orthorhombic FeNbO4 (iron(III) niobate) in Cmmm
functional: GGA-PBE
magnetic moment: 0.00 μB/atom

rhombohedral FeCo in R-3m
functional: GGA-PBEsol
remark: doubtful
magnetic moment: 1.88 μB/atom
lab value: FeCo (Pm-3m): saturation moment per atom 2.42 μB (ordered alloy)